Calculated properties

## KLaO₂ (#166), +2.4% (10-10) biaxial strain
PET-OMat-S+D3(BJ) (machine-learned potential) results
strain energy per atom: 8.355 meV/atom
mean biaxial stress (tension positive): 2.936 GPa

## rhombohedral LaAlO₃, +1.6% (0001) biaxial strain
HSE06+D3(BJ) results
calculated minimum direct band gap: 5.620 eV
expt.: unstrained LaAlO3 (perovskite, R-3c): band gap 5.6 eV

## InGaAl₂P₄ (#6), -0.75% axial strain in the [010] direction
PBEsol results
directionally averaged hole effective mass (harmonic mean): 0.359 m_e
strain energy per atom: 0.461 meV/atom
uniaxial stress (tension positive): -0.882 GPa

## CuGaBSe₄ (#82)
MACE-MPA-0 (machine-learned potential) results
volume per atom: 21.0 Å^3/atom

## demicheleite-(Cl) (BiSCl), +3% axial strain in the [001] direction
PET-OMat-S+D3(BJ) (machine-learned potential) results
strain energy per atom: 0.660 meV/atom
uniaxial stress (tension positive): 0.301 GPa

## sinoite (Si₂N₂O)
PBE+D3 results
calculated minimum direct band gap: 5.062 eV

## CdGePCl (#156), in the CdSnPCl lattice
rev-vdW-DF2 results
DOS near E_F (about ±0.2 eV): 0.288 states/eV per atom

## B2 MoW
PBE results
density: 14.54 g/cm3
mean nearest-neighbor separation: 2.748 angstrom
cell length a: 3.173 angstrom
mean distance d_avg of the 8 nearest atoms from the Mo site: 2.748 angstrom